DFT results

Task: estimate the DFT-PBEsol result for Ca2ZrTiO6 in C2/m.
Answer: lowest zone-center optical phonon frequency (negative if imaginary) 59.25 cm^-1, one-third of the trace of the high-frequency dielectric tensor 5.359 and polarization-averaged long-wavelength refractive index 2.315